{"formula": "α-gallium mononitride", "case": "Ti-for-Ga substitution, net magnetization 0 μB (q = +1), 1 μB (q = 0)", "xc": "DFT-HSE06", "remark": "such energies were too low in their lab check", "vertical photoionization energy for electron emission from charge state 0 [eV]": 0.97, "vertical luminescence energy for valence-band hole capture, initial defect charge 0 [eV]": 2.24}
{"formula": "m-hafnium(IV) oxide", "case": "Os-for-Hf substitution, net magnetization 1 μB (q = +3), 2 μB (q = +2)", "xc": "DFT-r2SCAN", "remark": "the host also self-traps holes; such energies were too low in their lab check", "vertical photoionisation energy for hole release from charge state +3 [eV]": 0.76}
{"formula": "α-Al2O3", "sg": "R-3c", "case": "Hf on Al's site, net spin 0 μB at charge -1 and 1 μB at charge -2", "xc": "DFT-HSE06", "remark": "such energies were too low in their lab check", "vertical photoionization energy for electron emission from charge state -2 [eV]": 1.60, "vertical luminescence energy for valence-band hole capture, initial defect charge -2 [eV]": 6.51}
{"formula": "β-gallium sesquioxide", "sg": "C2/m, no. 12", "case": "N interstitial, net magnetization 1 μB (q = 0), 0 μB (q = -1), metastable geometry for q = 0", "xc": "DFT-r2SCAN", "remark": "such energies were too low in their lab check", "vertical photoionization energy for electron emission from charge state -1 [eV]": 2.45}